DFT results

We ran GFN1-xTB (tight binding) on In2Ga2BAs5 in I-4m2, No. 119 (+1.5% uniaxial strain along [110]) (remark: without LO-TO splitting) and found that its highest zone-center phonon is 517 cm⁻¹.

We ran DFT (r2SCAN) on Li2AlInSeS3 in P1 and found that its mean distance from In to its 4 nearest neighbours is 2.504 Å.

When K2Li2ZrTe4 in C222 is calculated with DFT-PBEsol, the volume is 33.1 Å³ per atom.

We ran PET-OMat-S (machine-learned potential) on MgSc2In in P4/mmm and found that its shear modulus (Hill average) is 34.51 GPa, its Young's modulus (Hill average) is 86.58 GPa, its elastic constant C11 is 102.6 GPa, its elastic constant C12 is 18.11 GPa, its elastic constant C13 is 53.01 GPa and its elastic constant C33 is 76.84 GPa.

When MoSTe in R3m, No. 160 (+2% biaxial strain in the (0001) plane) is calculated with B1WC, the calculated band gap is 0.96 eV.

We ran DFT-PBEsol on ScAgSe2 in P-3m1, No. 164 and found that its volume is 20.8 Å³ per atom.

When M-type LuTaO4 in C2/c, No. 15 (-1.5% uniaxial strain along [001]) is calculated with hybrid DFT (HSE06), the calculated band gap is 5.74 eV.

When BaZrS3 in C2/m, No. 12 is calculated with M11-L, the electron effective mass is 0.40 electron masses.

We ran DFT-PBEsol on LiInCu4 in F-43m, No. 216 and found that its bulk modulus is 106 GPa.

We ran DFT (r2SCAN) on Na3LiBr4 in Pm-3m and found that its volume is 25.2 Å³ per atom.

We ran SevenNet-l3i5+D3(BJ) (machine-learned potential) on Be5SSe4 in R3m, No. 160 and found that its lowest optical phonon at the zone centre (negative if imaginary) is 60.40 cm⁻¹.

When YCd2AsO6 in R3, No. 146 is calculated with r2SCAN+D3(BJ), the static dielectric constant is 20.2.